First-principles data

hydroxylated (-111) surface of monoclinic HfO2 with terminal and bridging OH coverages of 2.3 and 2.3 nm⁻², respectively, HfCl4 adsorbed on a full inhibitor layer of butanethiol (bound by BuSH + OH* → C4H9S* + H2O; 3.8 per nm²), less one molecule per cell,, lateral cell area: 1.31 nm² | transition-state theory on rev-vdW-DF2//r2SCAN+rVV10 (remark: not checked against measurements; with estimated vibrations) | molecular desorption activation energy from the local Arrhenius slope at 250 °C: 1.56 eV | common logarithm of k_des in s⁻¹ for the molecularly adsorbed species leaving intact at 150 °C: -0.2 | common logarithm of k_des in s⁻¹ for the molecularly adsorbed species leaving intact at 250 °C: 3.4 | common logarithm of k_des in s⁻¹ for the molecularly adsorbed species leaving intact at 350 °C: 5.8